Calculated properties

* YScCu2O2Se2 in P4mm, #99: SevenNet-0+D3(BJ) (machine-learned potential) min. optical phonon freq. at Γ (imag. as negative) 48.66 cm-1
* Hf3Ti2In in Cmmm, #65, at 1.5 GPa: HSE06 min. optical phonon freq. at Γ (imag. as negative) 95.22 cm-1
* AlBN2 in P-4m2, #115, at 2.5 GPa: PBEsol min. optical phonon freq. at Γ (imag. as negative) 229.4 cm-1, κ_l,avg (300 K) 138.9 W/m-K, lattice thermal conductivity perpendicular to the c axis at 300 K 160.6 W/m-K, κ_L,c(300 K) 95.61 W/m-K, direction-averaged lattice contribution to the thermal conductivity at 300 K with every element isotopically pure 142.6 W/m-K
* rock-salt TiC, +2% uniaxial strain along [111], other dimensions held: MEAM (force field) min. optical phonon freq. at Γ (imag. as negative) 692.4 cm-1
* CrAsS4 in C2/m, #12: rVV10 min. optical phonon freq. at Γ (imag. as negative) 96.86 cm-1
* Rh3CuGa2 in P-3m1, #164: r2SCAN min. optical phonon freq. at Γ (imag. as negative) 133.8 cm-1
* Pb2AlNbO6 in I4/m, #87: PBEsol min. optical phonon freq. at Γ (imag. as negative) 24.00 cm-1, ε_∞ (isotropic average) 6.862, static refractive index n(0) averaged over directions 2.619, birefringence (n_e − n_o) 0.000
* 3R-NbSe2 in R3m, +0.5% biaxial strain in the (0001) plane: BEEF-vdW min. optical phonon freq. at Γ (imag. as negative) 122.7 cm-1
* Ag2Au2SnPbO4 in C2, #5, +1% biaxial strain in the (001) plane: r2SCAN min. optical phonon freq. at Γ (imag. as negative) 26.01 cm-1
* Ca4As2BrI in R-3m, #166: r2SCAN min. optical phonon freq. at Γ (imag. as negative) 42.92 cm-1, ε_∞ (isotropic average) 5.453, static refractive index n(0) averaged over directions 2.335, birefringence (n_e − n_o) -0.143
* ordered Hg0.2Zn0.8Te in R3m, #160, at 1 GPa: r2SCAN min. optical phonon freq. at Γ (imag. as negative) 20.00 cm-1
* CsOsF6 in R-3m, on the lattice of FrOsF6: r2SCAN min. optical phonon freq. at Γ (imag. as negative) -25.23 cm-1